DFT results

Crystal	Symmetry	Theory	E_form [eV atom⁻¹]
intermetallic Sc3FeRu4	No. 123	r²SCAN	-0.4
MnCuZnP2	Pm	r2SCAN+rVV10	-0.3
Cu1 Ge1 In2 O6	No. 62	r²SCAN	-1.6
N2 O7 Ru1	No. 12	r2SCAN+rVV10	-0.5
Ca3ZnCoO6 (calcium zinc cobalt oxide)	No. 167	r2SCAN+U	-2.4
Fe1 Li3 O6	No. 182	HSE06	-1.0
DyNiSb2 (dysprosium nickel antimonide)	No. 129	r²SCAN	-0.8
HfNbMn4	P63mc	r²SCAN	-0.1